Calculated properties

LiCaNb2O6F [I-4m2] was studied in r2SCAN, where its splitting of the top two valence bands equals 0.07 eV. Within r2SCAN+rVV10, Ba2PdBr6 [#14] is found to have a splitting of the top two valence bands of 0.00 eV.